With rigid-ion Morse (force field), we obtain for orthorhombic Sr₂ZnO₃ in Pnma a V/N of 14.7 A^3/atom.
Calculations on PtZn3 in P4/mmm with SCAN+rVV10 yield a V/N of 13.9 A^3/atom.